First-principles data

crystal; system; method; remark; ¹⁷O quadrupole coupling constant (C_Q) [MHz]
amorphous InGaZnO4 generated with a cooling rate of 3 K/ps; "O atom (bonded to 2 In, 1 Ga and 1 Zn; 3.72 Å from the defect) at interstitial H (charge -1; as H on metal; nearest metals Zn at 1.6 Å, Zn at 1.8 Å, Ga at 3.0 Å, Zn at 3.4 Å and Zn at 3.4 Å)"; HSE06 on r²SCAN geometries; "such values missed their lab check; a learned potential made the glass; usually not the lowest form at this charge; includes a lasting rearrangement of the glass; the sign means little, as η is near 1"; 3.31